Computed values

| Crystal | Space group | Method | Binding energy per atom relative to free atoms [eV atom⁻¹] |
|---|---|---|---|
| orthorhombic Cs2ZnGe3Te8 | P2_12_12_1 | r²SCAN | 2.84 |
| L21 Co2MnSi | - | r²SCAN | 4.83 |